Computed values

formula	symmetry	system	method	remark	⁶⁹Ga quadrupolar coupling constant C_Q [MHz]	Voronoi atomic spin population ρ [electrons]
beta-Ga2O3	C2/m	Br on O's site, charge +2, spin 1/2, on the O site with 3 Ga at a mean 1.91 Å, about C1 symmetry, nucleus: Ga with 6 O at 1.92 to 2.16 Å, 2.16 Å from the atom with the most spin	r2SCAN on HSE06 geometries	this charge is never the stable one	21.4	-0.001
alpha-gallium nitride	-	Hg(Ga) defect, charge +1, spin 1, about Cs symmetry, nucleus: Ga with 4 N at 1.93 to 1.96 Å, 3.92 Å from the atom with the most spin, mean of 2 alike	r2SCAN on HSE06 geometries	-	-8.39	0.001